the reaction CH3C(C)CHC(C)CH2* → CH3C(C)CHC(C)CH* + H* on Ru(0001) / harmonic transition-state theory on rev-vdW-DF2 (remark: this method missed its lab check on barriers) / log10 of the forward rate constant in s⁻¹ (200 °C) 6.8 / log10 of the forward rate constant in s⁻¹ (300 °C) 7.9 / log10 of the forward rate constant in s⁻¹ (400 °C) 8.7 / log10 of the backward rate constant in s⁻¹ (300 °C, per site at unit coverages) 8.6
AlCl3* → AlCl2* + Cl* on Ir(111) / harmonic transition-state theory on r2SCAN+rVV10//rev-vdW-DF2 (remark: the same calculation in rev-vdW-DF2 missed its lab check on barriers) / log10 of the forward rate constant in s⁻¹ (200 °C) 9.5 / log10 of the forward rate constant in s⁻¹ (300 °C) 10.1 / log10 of the forward rate constant in s⁻¹ (400 °C) 10.5 / log10 of the backward rate constant in s⁻¹ (300 °C, per site at unit coverages) 9.1 / log10 of the reaction probability per collision from the gas (300 °C) 0.0
reaction MoO2(acac)2* + O* → MoO2(CH3C(O)CHC(CH2)O)(acac)* + OH* on Mo(321), acac: acetylacetonate / harmonic transition-state theory on rev-vdW-DF2 (remark: this method missed its lab check on barriers; the barrier may be far too high, as the path may not begin at the reactant's lowest pose) / log10 of the forward rate constant in s⁻¹ (200 °C, per site at unit coverages) -5.9 / log10 of the forward rate constant in s⁻¹ (300 °C, per site at unit coverages) -2.6 / log10 of the forward rate constant in s⁻¹ (400 °C, per site at unit coverages) -0.3 / log10 of the backward rate constant in s⁻¹ (300 °C, per site at unit coverages) -11.1
surface reaction CCHCHCO_ads → CCHCHC_ads + O_ads on single-crystal Rh(211) / harmonic transition-state theory on r2SCAN+rVV10//rev-vdW-DF2 (remark: the same calculation in rev-vdW-DF2 missed its lab check on barriers; the slab's lower magnetic state isn't used) / log10 of the forward rate constant in s⁻¹ (200 °C) 2.9 / log10 of the forward rate constant in s⁻¹ (300 °C) 4.6 / log10 of the forward rate constant in s⁻¹ (400 °C) 5.8 / log10 of the backward rate constant in s⁻¹ (300 °C, per site at unit coverages) 2.1
the reaction CH3C(CH3)O* → CH3C(CH2)O* + H* on N/Ti-terminated TiN(100) / harmonic transition-state theory on r2SCAN+rVV10//rev-vdW-DF2 (remark: the same calculation in rev-vdW-DF2 missed its lab check on barriers) / log10 of the forward rate constant in s⁻¹ (200 °C) 2.7 / log10 of the forward rate constant in s⁻¹ (300 °C) 4.6 / log10 of the forward rate constant in s⁻¹ (400 °C) 6.0 / log10 of the backward rate constant in s⁻¹ (300 °C, per site at unit coverages) 3.0 / log10 of the reaction probability per collision from the gas (300 °C) -2.6
the reaction SiCl4* → SiCl3* + Cl* on Si-terminated tetragonal MoSi2(112) precovered with 3.2 CH per nm², 1.24 nm² cell / harmonic transition-state theory on optB88-vdW//rev-vdW-DF2 (remark: the same calculation in rev-vdW-DF2 missed its lab check on clean surfaces' barriers; the saddle is mainly another motion than the bond's breaking) / log10 of the forward rate constant in s⁻¹ (200 °C) 8.5 / log10 of the forward rate constant in s⁻¹ (300 °C) 9.2 / log10 of the forward rate constant in s⁻¹ (400 °C) 9.6 / log10 of the backward rate constant in s⁻¹ (300 °C, per site at unit coverages) -7.2 / log10 of the reaction probability per collision from the gas (300 °C, if the layer doesn't block it) -1.8
the reaction MoI4* → MoI3* + I* on Si-terminated Mo3Si(110) / harmonic transition-state theory on optB88-vdW//rev-vdW-DF2 (remark: the same calculation in rev-vdW-DF2 missed its lab check on barriers; it probably has a faster way to split) / log10 of the forward rate constant in s⁻¹ (200 °C) 10.0 / log10 of the forward rate constant in s⁻¹ (300 °C) 10.5 / log10 of the forward rate constant in s⁻¹ (400 °C) 10.9 / log10 of the backward rate constant in s⁻¹ (300 °C, per site at unit coverages) 2.8 / log10 of the reaction probability per collision from the gas (300 °C) 0.0